Calculated properties

Y4Rh3Au [P4/mmm], neutral yttrium vacancy (8-fold site), calculated in a cell of 32 atoms
functional: r2SCAN
mean outward shift of the defect site's first shell of neighbours: 0.115 Å
largest shift of a host atom: 0.610 Å

YZr2Pt9 [P4/mmm], neutral platinum vacancy (site 1 of 4), calculated in a cell of 24 atoms
functional: r2SCAN
mean outward shift of the defect site's first shell of neighbours: 0.002 Å
largest shift of a host atom: 0.031 Å

ScHfCuGa [F-43m], neutral gallium on the scandium site, calculated in a cell of 32 atoms
functional: r2SCAN
mean outward shift of the defect site's first shell of neighbours: -0.040 Å
largest shift of a host atom: 0.114 Å

Ca4Mg [Cc], neutral magnesium vacancy, calculated in a cell of 30 atoms
functional: r2SCAN
mean outward shift of the defect site's first shell of neighbours: -0.085 Å
largest shift of a host atom: 0.332 Å

Ti5NbC2N4 [P3m1], neutral carbon vacancy (site 2 of 2), calculated in a cell of 48 atoms
functional: r2SCAN
mean outward shift of the defect site's first shell of neighbours: 0.079 Å

La2PbSnO6 [R3], neutral Sn vacancy, 40-atom cell
functional: r2SCAN
mean outward shift of the defect site's first shell of neighbours: 0.344 Å
largest shift of a host atom: 0.685 Å

Ti6MoCu [I4/mmm], neutral molybdenum vacancy, calculated in a cell of 32 atoms
functional: r2SCAN
mean outward shift of the defect site's first shell of neighbours: -0.099 Å
largest shift of a host atom: 0.143 Å

SnSi5C6 [Cm], neutral carbon vacancy (site 1 of 6), calculated in a cell of 36 atoms
functional: r2SCAN
mean outward shift of the defect site's first shell of neighbours: -0.019 Å
largest shift of a host atom: 0.213 Å

TaPtS2Se2 [P3m1], neutral Ta vacancy, 24-atom cell
functional: r2SCAN+rVV10
mean outward shift of the defect site's first shell of neighbours: -0.011 Å
largest shift of a host atom: 0.105 Å

La2ScPd4Si3 [P-4m2], neutral palladium vacancy (site 3 of 3), calculated in a cell of 30 atoms
functional: r2SCAN
mean outward shift of the defect site's first shell of neighbours: -0.076 Å
largest shift of a host atom: 0.334 Å

Ni2PO5 [Fddd], neutral nickel on the phosphorus site, calculated in a cell of 32 atoms
functional: PBEsol
mean outward shift of the defect site's first shell of neighbours: 0.202 Å
largest shift of a host atom: 0.271 Å

Ru3PdAl4 [Pmmm], neutral aluminum vacancy (next to 6 Al, 2 Pd and 6 Ru), calculated in a cell of 32 atoms
functional: r2SCAN
mean outward shift of the defect site's first shell of neighbours: -0.022 Å
largest shift of a host atom: 0.097 Å

CdHg6ZnS8 [P-42m], neutral S vacancy (next to 3 Hg and 1 Zn), 32-atom cell
functional: r2SCAN
mean outward shift of the defect site's first shell of neighbours: -0.287 Å
largest shift of a host atom: 0.812 Å

InGa2Al5As8 [Cm], neutral aluminum vacancy (site 1 of 5), calculated in a cell of 32 atoms
functional: r2SCAN
mean outward shift of the defect site's first shell of neighbours: -0.065 Å
largest shift of a host atom: 0.188 Å

BaAlSiF [P4/nmm], neutral Ba vacancy, 32-atom cell
functional: r2SCAN
mean outward shift of the defect site's first shell of neighbours: 0.270 Å
largest shift of a host atom: 0.270 Å

Nb5W [Cmmm], neutral W-on-Nb antisite (next to 8 Nb), 24-atom cell
functional: r2SCAN
mean outward shift of the defect site's first shell of neighbours: -0.029 Å
largest shift of a host atom: 0.038 Å

Ta2Ru [Cmcm], neutral tantalum vacancy (next to 6 Ru and 8 Ta), calculated in a cell of 36 atoms
functional: r2SCAN
mean outward shift of the defect site's first shell of neighbours: -0.021 Å
largest shift of a host atom: 0.111 Å

LaSc3Al8 [Cm], neutral aluminum vacancy (site 4 of 4), calculated in a cell of 36 atoms
functional: r2SCAN
mean outward shift of the defect site's first shell of neighbours: 0.003 Å
largest shift of a host atom: 0.144 Å

CdHgSTe [P3m1], neutral mercury vacancy (site 1 of 3), calculated in a cell of 36 atoms
functional: r2SCAN
mean outward shift of the defect site's first shell of neighbours: -0.299 Å
largest shift of a host atom: 0.378 Å

Ba2AuInO4 [P4/mmm], neutral Ba vacancy, 32-atom cell
functional: r2SCAN
mean outward shift of the defect site's first shell of neighbours: 0.202 Å
largest shift of a host atom: 0.256 Å

Ag12Zn3Ga [P4/mmm], neutral silver vacancy (site 1 of 5), calculated in a cell of 32 atoms
functional: r2SCAN
mean outward shift of the defect site's first shell of neighbours: -0.058 Å
largest shift of a host atom: 0.096 Å

Co2PtNi2Al5 [P4mm], neutral aluminum on the nickel site (site 1 of 2), calculated in a cell of 40 atoms
functional: r2SCAN
mean outward shift of the defect site's first shell of neighbours: 0.116 Å
largest shift of a host atom: 0.346 Å

ZrTi3Pt4Si4 [Pm], neutral titanium vacancy (site 1 of 3), calculated in a cell of 24 atoms
functional: r2SCAN
mean outward shift of the defect site's first shell of neighbours: -0.013 Å
largest shift of a host atom: 0.114 Å

Ti3Ge [Pm-3n], neutral germanium vacancy, calculated in a cell of 32 atoms
functional: r2SCAN
mean outward shift of the defect site's first shell of neighbours: 0.028 Å
largest shift of a host atom: 0.047 Å

Ga6PAs5 [P-4m2], neutral gallium vacancy (site 3 of 3), calculated in a cell of 24 atoms
functional: r2SCAN
mean outward shift of the defect site's first shell of neighbours: -0.069 Å
largest shift of a host atom: 0.121 Å

Ga3BAs4 [P3m1], neutral boron vacancy, calculated in a cell of 32 atoms
functional: r2SCAN
mean outward shift of the defect site's first shell of neighbours: 0.115 Å
largest shift of a host atom: 0.398 Å

Hf2Zr2S3Se5 [P1], neutral S vacancy (site 2 of 3), 48-atom cell
functional: r2SCAN+D3(BJ)
mean outward shift of the defect site's first shell of neighbours: 0.372 Å
largest shift of a host atom: 0.393 Å

Ti5MoZn4 [P4/mmm], neutral molybdenum on the titanium site (site 3 of 3), calculated in a cell of 40 atoms
functional: r2SCAN
mean outward shift of the defect site's first shell of neighbours: -0.014 Å
largest shift of a host atom: 0.054 Å

La2AlSi [Amm2], neutral lanthanum vacancy (next to 3 Al and 4 Si), calculated in a cell of 48 atoms
functional: r2SCAN
mean outward shift of the defect site's first shell of neighbours: 0.074 Å
largest shift of a host atom: 0.157 Å

Cs2IrPdO6 [P-3m1], neutral oxygen vacancy, calculated in a cell of 30 atoms
functional: r2SCAN
remark: not the ground state
mean outward shift of the defect site's first shell of neighbours: -0.012 Å
largest shift of a host atom: 0.469 Å

ZrV4Ru5 [P4/mmm], neutral zirconium on the ruthenium site (14-fold site), calculated in a cell of 40 atoms
functional: r2SCAN
mean outward shift of the defect site's first shell of neighbours: 0.026 Å
largest shift of a host atom: 0.087 Å

BaIn2Te4 [P4/nbm], neutral indium vacancy (site 1 of 2), calculated in a cell of 28 atoms
functional: r2SCAN
mean outward shift of the defect site's first shell of neighbours: -0.273 Å
largest shift of a host atom: 0.999 Å